First-principles data

CaCuO2 (Cmmm), (001) surface, ending in half a plane of Ca over CuO2 by DFT (r2SCAN) (remark: The ionisation energy lies outside the usual range, so it may be wrong) -> surface energy 1.1 J m-2
Mo3Sc2Ge4 (Pnma, no. 62), (001)-oriented surface, top layer a half layer of Mo, then 2 Ge, Ge, Mo2Ge, 2 Sc, 2 Sc, Mo2Ge, Ge, 2 Ge, 2 Mo and 2 Ge by DFT (r2SCAN) -> surface energy 1.9 J m-2
MgCl2·H2O (Pnma, no. 62), (001)-oriented surface, top layer H, then O by r2SCAN+rVV10 -> surface energy 0.2 J m-2
IrTb6Br10 (P-1, no. 2), (001)-oriented surface, top layer Br, then Br and Br by r2SCAN+rVV10 -> surface energy 0.2 J m-2